Computed values

Within DFT-r2SCAN, the defect pair of interstitial hydrogen and off-center chlorine substituting for ruthenium in Ru (space group P63/mmc) (supercell: 96 sites, separation: 2.37 Å, shared host neighbors: none, Ru neighbors: 3 for Cl, 5 for H) is found to have a shortest hydrogen-ruthenium distance of 1.91 Å.